r2SCAN predicts that orthorhombic AgCaO4P [#63] has a formation energy per atom of -2.40 eV/atom.